According to r²SCAN, AgScSe2 (P-421m) has an effective mass of electrons in the (001) plane of 2.0 m0 and a m_e*[001] of 0.65 m0.

According to r²SCAN, NaLiRuO3 (C2/m, No. 12) has an electron mass 3° off the [10−1] direction of 9.3 m0 and an electron mass 2° off the [101] direction of 25 m0.

At the r2SCAN+rVV10 level, Bi2TeS5 (Cmcm) shows an electron effective mass along the a axis of 0.056 m0, a m_e*[001] of 0.78 m0 and an electron effective mass m_e* along the b direction of 3.0 m0.

At the r2SCAN+rVV10 level, CsLiAgCl3 (Cmcm, No. 63) shows an electron effective mass along the a axis of 0.41 m0, a m_e*[001] of 0.45 m0 and an electron effective mass m_e* along the b direction of 0.47 m0.